Computed values

DFT (PBEsol) predicts that Pb2HgSe2Te (Cm) has an isotropic shear modulus μ (Hill approximation) of 17.84 GPa, a Hill-averaged Young's modulus of 45.30 GPa, a Poisson's ratio (Voigt–Reuss–Hill average) of 0.269, a polycrystalline longitudinal sound velocity of 2.577 km s⁻¹, a transverse elastic wave velocity in the polycrystal of 1.448 km s⁻¹ and a θ_D from elastic constants of 155.6 K.
DFT (PBEsol) gives Sr2YInTe4 (P2/m) an isotropic shear modulus μ (Hill approximation) of 21.58 GPa, a Hill-averaged Young's modulus of 53.99 GPa, a Poisson's ratio (Voigt–Reuss–Hill average) of 0.251, a polycrystalline longitudinal sound velocity of 3.444 km s⁻¹, a transverse elastic wave velocity in the polycrystal of 1.986 km s⁻¹ and a θ_D from elastic constants of 203.2 K.
PET-OMAD-S (machine-learned potential) predicts that Sc3RuIr2Pb3 (P-62m) has an isotropic shear modulus μ (Hill approximation) of 59.42 GPa, a Hill-averaged Young's modulus of 153.4 GPa, a second-order elastic constant C11 of 220.9 GPa, a second-order elastic constant C12 of 112.5 GPa, a second-order elastic constant C13 of 72.38 GPa and a second-order elastic constant C33 of 166.7 GPa.
PET-OMat-S (machine-learned potential) predicts that ScPd5In2 (I4/mmm) has an isotropic shear modulus μ (Hill approximation) of 45.25 GPa, a Hill-averaged Young's modulus of 121.3 GPa, a second-order elastic constant C11 of 173.5 GPa, a second-order elastic constant C12 of 86.41 GPa, a second-order elastic constant C13 of 115.8 GPa and a second-order elastic constant C33 of 158.5 GPa.
Stillinger-Weber (force field) predicts that Cd6SSeTe4 (Cm) has an isotropic shear modulus μ (Hill approximation) of 10.48 GPa, a Hill-averaged Young's modulus of 27.94 GPa, a Poisson's ratio (Voigt–Reuss–Hill average) of 0.333, a polycrystalline longitudinal sound velocity of 2.866 km s⁻¹, a transverse elastic wave velocity in the polycrystal of 1.433 km s⁻¹ and a θ_D from elastic constants of 146.1 K.
GFN1-xTB (tight binding) gives ordered Sn0.125Si0.875 (P-4m2) an isotropic shear modulus μ (Hill approximation) of 38.53 GPa, a Hill-averaged Young's modulus of 99.86 GPa, a second-order elastic constant C11 of 139.7 GPa, a second-order elastic constant C12 of 40.14 GPa, a second-order elastic constant C13 of 63.04 GPa and a second-order elastic constant C33 of 122.5 GPa.
MACE-MPA-0 (machine-learned potential) gives MoAlF6 (Fm-3m) an isotropic shear modulus μ (Hill approximation) of 43.26 GPa, a Hill-averaged Young's modulus of 113.9 GPa, a second-order elastic constant C11 of 267.4 GPa, a second-order elastic constant C12 of 21.00 GPa, a second-order elastic constant C44 of 17.55 GPa and a Poisson's ratio (Voigt–Reuss–Hill average) of 0.316.
DFT (PBEsol) gives CsGeBiCl6 (P312) (on the lattice of CsGeBiBr6) an isotropic shear modulus μ (Hill approximation) of 1.43 GPa, a Hill-averaged Young's modulus of 3.95 GPa, a second-order elastic constant C11 of 12.70 GPa, a second-order elastic constant C12 of 10.61 GPa and a second-order elastic constant C13 of 1.28 GPa.
Stillinger-Weber (force field) gives CdHg2S2Se (Cmc21) an isotropic shear modulus μ (Hill approximation) of 26.76 GPa, a Hill-averaged Young's modulus of 70.11 GPa, a Poisson's ratio (Voigt–Reuss–Hill average) of 0.310, a polycrystalline longitudinal sound velocity of 3.726 km s⁻¹, a transverse elastic wave velocity in the polycrystal of 1.955 km s⁻¹ and a θ_D from elastic constants of 219.9 K.
SevenNet-0+D3(BJ) (machine-learned potential) predicts that Ba2MgSe2F2 (P-4m2) (cell parameters taken from Ba2CdSe2F2) has an isotropic shear modulus μ (Hill approximation) of 22.03 GPa, a Hill-averaged Young's modulus of 56.74 GPa, a second-order elastic constant C11 of 82.37 GPa, a second-order elastic constant C12 of 21.31 GPa, a second-order elastic constant C13 of 33.13 GPa and a second-order elastic constant C33 of 62.28 GPa.
PET-OMat-S (machine-learned potential) predicts that Zr4NiSi4 (C2/m) has an isotropic shear modulus μ (Hill approximation) of 92.88 GPa, a Hill-averaged Young's modulus of 228.1 GPa, a Poisson's ratio (Voigt–Reuss–Hill average) of 0.228, a polycrystalline longitudinal sound velocity of 6.697 km s⁻¹, a transverse elastic wave velocity in the polycrystal of 3.976 km s⁻¹ and a θ_D from elastic constants of 511.5 K.
SevenNet-l3i5 (machine-learned potential) gives PbTaNO2 (P4/mmm) (cell parameters taken from BaTaNO2) an isotropic shear modulus μ (Hill approximation) of 92.06 GPa, a Hill-averaged Young's modulus of 233.7 GPa, a second-order elastic constant C11 of 293.0 GPa, a second-order elastic constant C12 of 91.06 GPa, a second-order elastic constant C13 of 95.69 GPa and a second-order elastic constant C33 of 377.2 GPa.
DFT (r2SCAN) gives B3AlP3As (Pmm2) an isotropic shear modulus μ (Hill approximation) of 108.2 GPa, a Hill-averaged Young's modulus of 256.4 GPa, a Poisson's ratio (Voigt–Reuss–Hill average) of 0.184, an empirical Vickers hardness estimate of 16.35 GPa and a polycrystalline longitudinal sound velocity of 9.143 km s⁻¹.
In experiments on Al2TiO5 (Cmcm), the Young's modulus is 13 GPa and the Poisson's ratio is 0.2. MACE-MPA-0 (machine-learned potential) gives β-Al2TiO5 an isotropic shear modulus μ (Hill approximation) of 92.81 GPa, a Hill-averaged Young's modulus of 237.1 GPa, a Poisson's ratio (Voigt–Reuss–Hill average) of 0.277, a polycrystalline longitudinal sound velocity of 9.148 km s⁻¹, a transverse elastic wave velocity in the polycrystal of 5.078 km s⁻¹ and a θ_D from elastic constants of 769.3 K.
PET-OMat-S (machine-learned potential) gives Ti4PbSiN2 (P-6m2) an isotropic shear modulus μ (Hill approximation) of 72.46 GPa, a Hill-averaged Young's modulus of 186.8 GPa, a second-order elastic constant C11 of 227.2 GPa, a second-order elastic constant C12 of 89.63 GPa, a second-order elastic constant C13 of 111.4 GPa and a second-order elastic constant C33 of 256.3 GPa.
MACE-MPA-0 (machine-learned potential) gives MgAl2Te4 (Ama2) an isotropic shear modulus μ (Hill approximation) of 13.71 GPa, a Hill-averaged Young's modulus of 35.45 GPa, a Poisson's ratio (Voigt–Reuss–Hill average) of 0.293, a polycrystalline longitudinal sound velocity of 3.365 km s⁻¹, a transverse elastic wave velocity in the polycrystal of 1.821 km s⁻¹ and a θ_D from elastic constants of 187.2 K.
SevenNet-0 (machine-learned potential) gives Sr6TaS8 (Fm-3m) an isotropic shear modulus μ (Hill approximation) of 22.84 GPa, a Hill-averaged Young's modulus of 58.83 GPa, a second-order elastic constant C11 of 91.29 GPa, a second-order elastic constant C12 of 23.79 GPa, a second-order elastic constant C44 of 17.50 GPa and a Poisson's ratio (Voigt–Reuss–Hill average) of 0.288.
PET-OMat-S (machine-learned potential) gives ScTiRh2 (P4/mmm) an isotropic shear modulus μ (Hill approximation) of 56.79 GPa, a Hill-averaged Young's modulus of 151.1 GPa, a second-order elastic constant C11 of 246.5 GPa, a second-order elastic constant C12 of 99.29 GPa, a second-order elastic constant C13 of 108.8 GPa and a second-order elastic constant C33 of 210.2 GPa.
PET-OMat-S (machine-learned potential) predicts that Cu8GaGe2 (Immm) has an isotropic shear modulus μ (Hill approximation) of 34.15 GPa, a Hill-averaged Young's modulus of 93.18 GPa, a Poisson's ratio (Voigt–Reuss–Hill average) of 0.364, a polycrystalline longitudinal sound velocity of 4.405 km s⁻¹, a transverse elastic wave velocity in the polycrystal of 2.035 km s⁻¹ and a θ_D from elastic constants of 288.5 K.
DFT (PBEsol) gives SnPd2SbBi2 (Cm) an isotropic shear modulus μ (Hill approximation) of 21.33 GPa, a Hill-averaged Young's modulus of 59.29 GPa, a Poisson's ratio (Voigt–Reuss–Hill average) of 0.390, a polycrystalline longitudinal sound velocity of 3.450 km s⁻¹, a transverse elastic wave velocity in the polycrystal of 1.464 km s⁻¹ and a θ_D from elastic constants of 170.3 K.
PET-OMat-S (machine-learned potential) predicts that TaTiSn2Se8 (C2/m) has an isotropic shear modulus μ (Hill approximation) of 17.99 GPa, a Hill-averaged Young's modulus of 44.95 GPa, a Poisson's ratio (Voigt–Reuss–Hill average) of 0.249, a polycrystalline longitudinal sound velocity of 3.065 km s⁻¹, a transverse elastic wave velocity in the polycrystal of 1.771 km s⁻¹ and a θ_D from elastic constants of 196.4 K.
SevenNet-l3i5 (machine-learned potential) gives Li3VS3Te (R3m) an isotropic shear modulus μ (Hill approximation) of 6.83 GPa, a Hill-averaged Young's modulus of 17.76 GPa, a second-order elastic constant C11 of 24.42 GPa, a second-order elastic constant C12 of 9.00 GPa, a second-order elastic constant C13 of 11.84 GPa and a second-order elastic constant C33 of 20.07 GPa.
PET-OMat-S (machine-learned potential) predicts that Zr3Fe2Au (P4/mmm) has an isotropic shear modulus μ (Hill approximation) of 37.43 GPa, a Hill-averaged Young's modulus of 102.6 GPa, a second-order elastic constant C11 of 186.0 GPa, a second-order elastic constant C12 of 79.36 GPa, a second-order elastic constant C13 of 116.5 GPa and a second-order elastic constant C33 of 201.2 GPa.
EAM (force field) predicts that Fe9CoPt2 (C2/m) has an isotropic shear modulus μ (Hill approximation) of 87.55 GPa, a Hill-averaged Young's modulus of 232.0 GPa, a Poisson's ratio (Voigt–Reuss–Hill average) of 0.325, a polycrystalline longitudinal sound velocity of 5.431 km s⁻¹, a transverse elastic wave velocity in the polycrystal of 2.767 km s⁻¹ and a θ_D from elastic constants of 408.7 K.
PET-OMat-S (machine-learned potential) predicts that Hf3VFe8 (R3m) has an isotropic shear modulus μ (Hill approximation) of 68.45 GPa, a Hill-averaged Young's modulus of 174.4 GPa, a second-order elastic constant C11 of 225.6 GPa, a second-order elastic constant C12 of 85.52 GPa, a second-order elastic constant C13 of 74.12 GPa and a second-order elastic constant C33 of 236.4 GPa.
SevenNet-0 (machine-learned potential) predicts that Li2YScSe4 (P2/m) has an isotropic shear modulus μ (Hill approximation) of 18.99 GPa, a Hill-averaged Young's modulus of 49.90 GPa, a Poisson's ratio (Voigt–Reuss–Hill average) of 0.314, a polycrystalline longitudinal sound velocity of 4.017 km s⁻¹, a transverse elastic wave velocity in the polycrystal of 2.093 km s⁻¹ and a θ_D from elastic constants of 248.1 K.
PET-OMat-S (machine-learned potential) gives ScPS2Se2 (P1) an isotropic shear modulus μ (Hill approximation) of 13.84 GPa, a Hill-averaged Young's modulus of 34.53 GPa, a Poisson's ratio (Voigt–Reuss–Hill average) of 0.247, a polycrystalline longitudinal sound velocity of 3.600 km s⁻¹, a transverse elastic wave velocity in the polycrystal of 2.087 km s⁻¹ and a θ_D from elastic constants of 232.9 K.
MACE-MPA-0 (machine-learned potential) gives V2NbGe2 (P4/mbm) an isotropic shear modulus μ (Hill approximation) of 98.08 GPa, a Hill-averaged Young's modulus of 250.0 GPa, a second-order elastic constant C11 of 321.4 GPa, a second-order elastic constant C12 of 113.2 GPa, a second-order elastic constant C13 of 130.2 GPa and a second-order elastic constant C33 of 273.6 GPa.
DFT (LDA) gives Li2HgSiS2Se2 (Fmm2) an isotropic shear modulus μ (Hill approximation) of 17.17 GPa, a Hill-averaged Young's modulus of 45.72 GPa, a Poisson's ratio (Voigt–Reuss–Hill average) of 0.331, a polycrystalline longitudinal sound velocity of 3.843 km s⁻¹ and a transverse elastic wave velocity in the polycrystal of 1.931 km s⁻¹.
DFT (r2SCAN) predicts that SrNiBr6 (R-3) has an isotropic shear modulus μ (Hill approximation) of 7.26 GPa, a Hill-averaged Young's modulus of 19.98 GPa, a second-order elastic constant C11 of 38.74 GPa, a second-order elastic constant C12 of 19.10 GPa and a second-order elastic constant C13 of 20.79 GPa.
PET-OMat-S (machine-learned potential) gives Na2InAlS4 (I-4) (on the lattice of Na2InAlSe4) an isotropic shear modulus μ (Hill approximation) of 13.81 GPa, a Hill-averaged Young's modulus of 32.76 GPa, a second-order elastic constant C11 of 37.75 GPa, a second-order elastic constant C12 of 3.80 GPa, a second-order elastic constant C13 of 12.70 GPa and a second-order elastic constant C33 of 23.44 GPa.
PET-OMat-S (machine-learned potential) predicts that ordered Ge0.5Sn0.5Te (P4/mmm) has an isotropic shear modulus μ (Hill approximation) of 23.68 GPa, a Hill-averaged Young's modulus of 59.85 GPa, a second-order elastic constant C11 of 72.27 GPa, a second-order elastic constant C12 of 48.32 GPa, a second-order elastic constant C13 of 5.71 GPa and a second-order elastic constant C33 of 116.0 GPa.